Calculated properties

transition-state theory on optB88-vdW//r2SCAN+rVV10 run on hydroxylated monoclinic ZrO₂(1̄11) facet bearing 4.5 bridging OH groups per square nanometer, bis(tert-butylimido)bis(dimethylamido)molybdenum adsorbed, 1.33 nm² cell (remark: not checked against measurements; includes a rearrangement of the surface) finished: Arrhenius activation energy of molecular desorption (250 °C) = 1.96 eV, log10 of the rate constant of molecular desorption in s⁻¹ (150 °C) = 1.1, log10 of the rate constant of molecular desorption in s⁻¹ (250 °C) = 5.6, log10 of the rate constant of molecular desorption in s⁻¹ (350 °C) = 8.6, log10 of the rate constant of molecular desorption in s⁻¹ (450 °C) = 10.8
LDA run on monoclinic Hf₀.₅Zr₀.₅O₂, space group P21/c, with Si substituted on 3.12% of the cation sublattice, stress-free, one quasi-random Zr16Hf15SiO64 cell (remark: not checked against measurements) finished: shortest edge of the pseudocubic cell = 5.055 Å, middle edge of the pseudocubic cell = 5.132 Å, longest edge of the pseudocubic cell = 5.242 Å
r2SCAN ΔSCF run on monoclinic HfO2(010) between TiN(001) electrodes, N atom (bonded to 5 Ti at 2.03 to 2.11 Å; in the electrode's outer plane) in a stack (remark: atoms' shifts narrowly missed their lab check; one small model of the interface; the stack has a lower, rebuilt form) finished: core-level N 1s binding energy (from the Fermi level, calibrated to one measured line) = 396.63 eV, core-level N 1s binding-energy shift (relative to the mean line inside the electrode) = -0.40 eV
r2SCAN+rVV10 run on Si(OEt)4 adsorbed on Si(100)-(2×1), with one H on each dimer atom, coverage 0.85 per nm², intact (remark: not checked against measurements) finished: adsorption energy (negative if bound) = -0.56 eV
harmonic transition-state theory on r2SCAN+rVV10//rev-vdW-DF2 run on elementary step C₂H₆* + * → C₂H₅* + H* on Mo(321) (remark: the same calculation in rev-vdW-DF2 missed its lab check on barriers) finished: log10 of the forward rate constant in s⁻¹ (200 °C) = 8.7, log10 of the forward rate constant in s⁻¹ (300 °C) = 9.3, log10 of the forward rate constant in s⁻¹ (400 °C) = 9.6, log10 of the backward rate constant in s⁻¹ (300 °C, per site at unit coverages) = -0.1, log10 of the reaction probability per collision from the gas (300 °C) = -1.2
HSE06 (partly with r2SCAN force constants) + T-matrix and Boltzmann transport run on IGZO (#160), phosphorus on the indium site, ordered model, charge +2, no free-carrier scattering, 1e20 defects/cm³ (remark: the same calculation in r2SCAN missed its lab check on dopants that give free carriers; the defect's scattering is probably a little low; the real, disordered material conducts heat much less well) finished: mean phonon-defect scattering rate from the force-constant change alone (0.5 THz) = 0.028 ns⁻¹, mean phonon-defect scattering rate from the force-constant change alone (1 THz) = 0.46 ns⁻¹, mean phonon-defect scattering rate from the force-constant change alone (1.5 THz) = 2.6 ns⁻¹, mean phonon-defect scattering rate from the force-constant change alone (2 THz) = 14 ns⁻¹, mean phonon-defect scattering rate from the force-constant change alone (3 THz) = 94 ns⁻¹, mean phonon-defect scattering rate from the force-constant change alone (4 THz) = 95 ns⁻¹
optB88-vdW//rev-vdW-DF2 run on the reaction Ru(C2H5)Cp(CO)2* → Ru(CH3CH)Cp(CO)2* + H* on Ru(0001) (remark: the same calculation in rev-vdW-DF2 missed its lab check) finished: activation barrier from the adsorbed reactant = 0.35 eV, energy of the transition state relative to the gas-phase reactant = -2.29 eV
r2SCAN-D4//ωB97X-D3(BJ) run on gas-phase dissociative electron attachment e⁻ + MgEtCl → MgCl + C2H5⁻ (remark: not checked against measurements) finished: thermochemical threshold energy at 0 K = 2.54 eV
transition-state theory on rev-vdW-DF2//r2SCAN+rVV10 run on amorphous SiO₂ film surface with an areal OH density of 4.1/nm², butanoic acid adsorbed, 1.45 nm² cell (remark: not checked against measurements; one patch of a glass that a learned potential made; the slab has a lower form) finished: Arrhenius activation energy of molecular desorption (250 °C) = 1.15 eV, log10 of the rate constant of molecular desorption in s⁻¹ (150 °C) = 4.9, log10 of the rate constant of molecular desorption in s⁻¹ (250 °C) = 7.5, log10 of the rate constant of molecular desorption in s⁻¹ (350 °C) = 9.3, log10 of the rate constant of molecular desorption in s⁻¹ (450 °C) = 10.5
DD-RSH-CAM run on cubic strontium titanium oxide (#221), silicon on the titanium site (remark: a further charge may be stable) finished: lowest stable charge = 0.00 e
HSE06 on r2SCAN geometries run on amorphous Ga-Zn oxide (Ga:Zn = 2:1), Zn atom (bonded to 4 O; 3.83 Å from the defect) at interstitial H (charge +1; as a hydroxyl; nearest metals Ga at 2.2 Å, Ga at 2.3 Å, Ga at 2.6 Å, Ga at 2.8 Å and Ga at 3.4 Å) (remark: such values missed their lab check; a learned potential made the glass) finished: quadrupole coupling C_Q of ⁶⁷Zn = 23.9 MHz
r2SCAN run on rhombohedral yttrium oxide fluoride (#166), interstitial titanium finished: distance from the Ti atom to its nearest neighbour, O (charge +4) = 1.84 Å, distance from the Ti atom to its nearest neighbour, O (charge +3) = 2.02 Å, distance from the Ti atom to its nearest neighbour, O (charge +2) = 2.16 Å, distance from the Ti atom to its nearest neighbour, O (charge +1) = 2.20 Å, distance from the Ti atom to its nearest neighbour, O (charge 0) = 2.28 Å
rev-vdW-DF2//r2SCAN+rVV10 run on clean GaAs(001)-β2(2×4), reaction GaCl3(g) → GaCl2* + Cl* (dissociative adsorption) at the two atoms of one dimer (bare As and bare As), the dimer is a top one, 2.55 nm² cell (remark: not checked against measurements) finished: adsorption energy before reaction (negative if bound) = -1.41 eV, reaction energy (from the separated reactants to the product) = -0.70 eV
r2SCAN+rVV10//rev-vdW-DF2 run on elementary step CH₂CH₂CHC* + * → CHCH₂CHC* + H* on Ir(211) (remark: the same calculation in rev-vdW-DF2 missed its lab check) finished: activation barrier from the adsorbed reactant = 0.34 eV
transition-state theory on PBEsol with r2SCAN+rVV10's prefactor run on a single Cu adatom at an A step (with a square microfacet), with Ta in every second site of its edge, of Cu(111) (remark: the same calculation in r2SCAN+rVV10 missed its lab check on barriers; the added element's arrangement is assumed; only a scale, as the barrier is under 3 kT) finished: rate per path of hopping on the terrace (25 °C) = 1.6e+11 s⁻¹, rate per path of hopping on the terrace (100 °C) = 2.6e+11 s⁻¹, rate per path of hopping on the terrace (250 °C) = 4.7e+11 s⁻¹, rate per path of hopping on the terrace (400 °C) = 6.5e+11 s⁻¹
HSE06 on r2SCAN+rVV10 geometries run on polar orthorhombic (Pca21) ZrO2 with Gd on 6.25% of the cation sites and compensating vacancies on 1.56% of the O sites, (111) film at -2% biaxial strain, one quasi-random Zr30Gd2O63 cell, uniform polarization reversal with the polar and spacer layers swapping roles (remark: not checked against measurements; the polar phase is strongly distorted) finished: switching barrier = 24.3 meV per formula unit